Simulation summary

r2SCAN+rVV10 predicts that the reaction O-H* + ZnEt2 → O-ZnEt* + C2H6 (first ligand exchange) on Ge(100)-(2×1) with one OH and one H per dimer, all OH on the same side of the dimer row (1.28 nm² cell) (remark: not checked against measurements) has an adsorption energy before reaction (negative if bound) of -0.83 eV, a reaction energy (from the separated reactants to the separated products) of -1.47 eV, a reaction energy (from the separated reactants to the adsorbed products, before desorption) of -1.66 eV and a desorption energy of the gaseous product of 0.20 eV.
r2SCAN+rVV10 predicts that the etch step Br2(g) → 2 Br (near the surface, with no covalent bond to it), with none of the surface's bonds parted (the first reaction of Br2 near the Si-Si back bond of (*Si)3SiCl) on Si(111):Cl with one Cl per top Si (1.15 nm² cell) (remark: not checked against measurements) has an adsorption energy before reaction (negative if bound) of -0.20 eV.
rev-vdW-DF2//r2SCAN+rVV10 predicts that the reaction O-W(NtBu)2(NMe2)* + O3 → O-W(NtBu)2(NMeCH2-OOOH)* (oxidant's insertion; following O-H* + W(NtBu)2(NMe2)2 → O-W(NtBu)2(NMe2)* + HNMe2; the grafted W is bonded to one O of the surface) on α-cristobalite SiO2(101) with 4.9 single silanols per nm² (1.63 nm² cell) (remark: not checked against measurements; an electron probably moves on adsorption; the surface has already gained unpaired spins) has an adsorption energy before reaction (negative if bound) of -0.64 eV.
HSE06-D3(BJ)//r2SCAN+rVV10 with a CCSD(T) cluster correction gives the reaction N-Si(SiCl3)(NH2)2* + NH3 → N-Si(NH2)3* + SiHCl3 (co-reactant's ligand exchange; following N-H* + Si2Cl6 → N-Si(SiCl3)Cl2* + HCl and then N-Si(SiCl3)Cl2* + NH3 → N-Si(SiCl3)Cl(NH2)* + HCl and then N-Si(SiCl3)Cl(NH2)* + NH3 → N-Si(SiCl3)(NH2)2* + HCl; the grafted Si is bonded to one NH of the surface; SiCl3 = trichlorosilyl) on β-Si3N4(0001) functionalized with 6.0 NH2 and 6.0 NH per square nanometer (1.50 nm² cell) (remark: not checked against measurements) an adsorption energy before reaction (negative if bound) of -0.38 eV, a reaction energy (from the separated reactants to the separated products) of -0.38 eV, a reaction energy (from the separated reactants to the adsorbed products, before desorption) of -0.97 eV and a desorption energy of the gaseous product of 0.59 eV.